At the LDA level, a two-dimensional (2D) nanosheet of ZrMoSe2Te2 (space group #8) (1 ML) shows a density of states within about 0.2 eV of the Fermi level of 0.447 states/eV per atom. At the HSE06 level, ordered Cd0.5Zn0.5GeO3 (space group #146) shows a theoretical band gap of 3.51 eV.